{"formula": "TaN (11-20) (P-6m2) contact to tetragonal CuGaSe2 (103)", "xc": "r2SCAN+rVV10 with HSE06 band edges", "remark": "this method failed a lab check: a barrier's change between two metals on one substrate", "n-type barrier height [eV]": 0.922, "p-type barrier height [eV]": 0.442}
{"formula": "fcc Pt (111) contact to hexagonal K3Sb (0001)", "xc": "r2SCAN+rVV10 with HSE06 band edges", "remark": "this method failed a lab check: a barrier's change between two metals on one substrate", "n-type barrier height [eV]": -0.371, "p-type barrier height [eV]": 1.24}
{"formula": "L12 VRh3 (110) contact to perovskite CaSnO3 (010), fit 2", "xc": "r2SCAN+rVV10 with HSE06 band edges", "remark": "this method failed a lab check: a barrier's change between two metals on one substrate", "n-type barrier height [eV]": 0.955, "p-type barrier height [eV]": 3.25}
{"formula": "Pb(001) on ZrO2(−111) (baddeleyite structure)", "xc": "r2SCAN+rVV10 with HSE06 band edges", "n-type barrier height [eV]": 1.19}
{"formula": "hexagonal Be (10-10) contact to tetragonal Si3Ge (112) [diamond structure (110)], fit 3", "xc": "r2SCAN+rVV10 with HSE06 band edges", "remark": "this method failed a lab check: a barrier's change between two metals on one substrate", "n-type barrier height [eV]": 0.543, "p-type barrier height [eV]": 0.282}
{"formula": "In (101) coating on polar orthorhombic hafnia-structured HfO2 (210)", "xc": "r2SCAN+rVV10 with HSE06 band edges", "n-type barrier height [eV]": 2.12}
{"formula": "cubic LaCd (110) contact to tetragonal WO3 (001), fit 2", "xc": "r2SCAN+rVV10 with HSE06 band edges", "remark": "this method failed a lab check: a barrier's change between two metals on one substrate", "n-type barrier height [eV]": -0.822, "p-type barrier height [eV]": 2.49}
{"formula": "cubic Ni3Ge (100) contact to tetragonal Sr3SiO5 (100)", "xc": "r2SCAN+rVV10 with HSE06 band edges", "remark": "this method failed a lab check: a barrier's change between two metals on one substrate", "n-type barrier height [eV]": 3.30, "p-type barrier height [eV]": 2.31}
{"formula": "fcc Ag (100) contact to cubic RuS2 (100)", "xc": "r2SCAN+rVV10 with HSE06 band edges", "remark": "this method failed a lab check: a barrier's change between two metals on one substrate", "n-type barrier height [eV]": 0.246, "p-type barrier height [eV]": 1.50}
{"formula": "hexagonal Zr (0001) contact to cubic InAs (111)A", "xc": "r2SCAN+rVV10 with HSE06 band edges", "remark": "this method failed a lab check: a barrier's change between two metals on one substrate", "n-type barrier height [eV]": 0.0923, "p-type barrier height [eV]": 0.198}
{"formula": "fcc Pt (111) contact to wurtzite-derived Zn2PN3 (100)", "xc": "r2SCAN+rVV10 with HSE06 band edges", "remark": "this method failed a lab check: a barrier's change between two metals on one substrate", "n-type barrier height [eV]": 2.33, "p-type barrier height [eV]": 1.88}
{"formula": "tetragonal NbP (001) contact to cubic ZnSe (110)", "xc": "r2SCAN+rVV10 with HSE06 band edges", "remark": "this method failed a lab check: a barrier's change between two metals on one substrate", "n-type barrier height [eV]": 0.790, "p-type barrier height [eV]": 1.55}
{"formula": "TiAl/InP (100) Schottky contact", "xc": "r2SCAN with HSE06 band edges", "remark": "this method failed a lab check: a barrier's change between two contacts on one III–V crystal; this method failed a lab check: a barrier's change between two nitrides or other such compounds on Si or Ge", "n-type barrier height [eV]": 0.150, "p-type barrier height [eV]": 1.19}
{"formula": "AlB2-type YSi2 (10-10) contact to β-TeO3 (12-32)", "xc": "r2SCAN+rVV10 with HSE06 band edges", "remark": "this method failed a lab check: a barrier's change between two metals on one substrate", "n-type barrier height [eV]": -0.270, "p-type barrier height [eV]": 3.42}
{"formula": "Ti (0001) coating on KCl (001)", "xc": "r2SCAN+rVV10 with HSE06 band edges", "n-type barrier height [eV]": 1.15}
{"formula": "Immm V3B4(001) on R-3m Ba3As2O8(0001), fit 2", "xc": "r2SCAN+rVV10 with HSE06 band edges", "remark": "this method failed a lab check: a barrier's change between two metals on one substrate", "n-type barrier height [eV]": 0.325, "p-type barrier height [eV]": 5.94}
{"formula": "orthorhombic Ni2Ge (001) contact to tetragonal ZrO2 (100)", "xc": "r2SCAN+rVV10 with HSE06 band edges", "remark": "this method failed a lab check: a barrier's change between two metals on one substrate", "n-type barrier height [eV]": 2.19, "p-type barrier height [eV]": 3.50}
{"formula": "Fm-3m Ag(111) on I-42m Ag2BaGeS4(110), fit 3", "xc": "r2SCAN+rVV10 with HSE06 band edges", "remark": "this method failed a lab check: a barrier's change between two metals on one substrate", "n-type barrier height [eV]": 0.947, "p-type barrier height [eV]": 0.680}
{"formula": "P63/mmc Be(0001) on P42/mnm GeO2(100)", "xc": "r2SCAN+rVV10 with HSE06 band edges", "remark": "this method failed a lab check: a barrier's change between two metals on one substrate", "n-type barrier height [eV]": -0.158, "p-type barrier height [eV]": 3.91}
{"formula": "rhombohedral Bi3Se4 (0001) contact to hexagonal ZnS (0001)B [4H polytype], fit 2", "xc": "r2SCAN+rVV10 with HSE06 band edges", "remark": "this method failed a lab check: a barrier's change between two metals on one substrate", "n-type barrier height [eV]": 0.854, "p-type barrier height [eV]": 2.59}
{"formula": "fcc Ag (111) contact to aragonite-type LaBO3 (100), fit 2", "xc": "r2SCAN+rVV10 with HSE06 band edges", "remark": "this method failed a lab check: a barrier's change between two metals on one substrate", "n-type barrier height [eV]": 3.17, "p-type barrier height [eV]": 3.57}
{"formula": "Pt3Sn (111) coating on BaO-terminated BaZrO3 (001)", "xc": "r2SCAN+rVV10 with HSE06 band edges", "n-type barrier height [eV]": 2.43}
{"formula": "P4/mmm CoPt(001) on F-43m InP(100)", "xc": "r2SCAN+rVV10 with HSE06 band edges", "remark": "this method failed a lab check: a barrier's change between two metals on one substrate", "n-type barrier height [eV]": 0.733, "p-type barrier height [eV]": 0.649}
{"formula": "cubic NdSe (100) contact to tetragonal PbTiO3 (210)", "xc": "r2SCAN+rVV10 with HSE06 band edges", "remark": "this method failed a lab check: a barrier's change between two metals on one substrate; 4f levels left out", "n-type barrier height [eV]": 0.0851, "p-type barrier height [eV]": 2.77}
{"formula": "hexagonal WN (10-10) contact to rhombohedral NaInSe2 (10-14)", "xc": "r2SCAN+rVV10 with HSE06 band edges", "remark": "this method failed a lab check: a barrier's change between two metals on one substrate", "n-type barrier height [eV]": 0.725, "p-type barrier height [eV]": 1.06}
{"formula": "bcc Cr (100) contact to cubic Gd2O3 (110)", "xc": "r2SCAN+rVV10 with HSE06 band edges", "remark": "this method failed a lab check: a barrier's change between two metals on one substrate; 4f levels left out", "n-type barrier height [eV]": 1.02, "p-type barrier height [eV]": 4.37}
{"formula": "P6/mmm NdGa2(10-12) on P63/m AcBr3(10-11)", "xc": "r2SCAN+rVV10 with HSE06 band edges", "remark": "this method failed a lab check: a barrier's change between two metals on one substrate; 4f levels left out", "n-type barrier height [eV]": 1.10, "p-type barrier height [eV]": 3.83}
{"formula": "cubic TbHg (110) contact to cubic BaF2 (111), fit 2", "xc": "r2SCAN+rVV10 with HSE06 band edges", "remark": "this method failed a lab check: a barrier's change between two metals on one substrate; 4f levels left out", "n-type barrier height [eV]": 2.06, "p-type barrier height [eV]": 6.78}
{"formula": "hexagonal Mg (10-11) contact to tetragonal InGaP2 (100) [zincblende (110)]", "xc": "r2SCAN+rVV10 with HSE06 band edges", "remark": "this method failed a lab check: a barrier's change between two metals on one substrate", "n-type barrier height [eV]": 0.904, "p-type barrier height [eV]": 0.876}
{"formula": "tetragonal Ta5Si3 (101) contact to cubic Rb2Se (111)", "xc": "r2SCAN+rVV10 with HSE06 band edges", "remark": "this method failed a lab check: a barrier's change between two metals on one substrate", "n-type barrier height [eV]": 0.174, "p-type barrier height [eV]": 2.46}
{"formula": "Cu on ZnTe(110)", "xc": "r2SCAN with HSE06 band edges", "remark": "this method failed a lab check: a barrier's change between two contacts on one III–V crystal; this method failed a lab check: a barrier's change between two nitrides or other such compounds on Si or Ge", "n-type barrier height [eV]": 1.06, "p-type barrier height [eV]": 0.902}
{"formula": "hexagonal MoC (10-10) contact to hexagonal CaIn2P2 (0001)", "xc": "r2SCAN+rVV10 with HSE06 band edges", "remark": "this method failed a lab check: a barrier's change between two metals on one substrate", "n-type barrier height [eV]": 1.15, "p-type barrier height [eV]": -0.00572}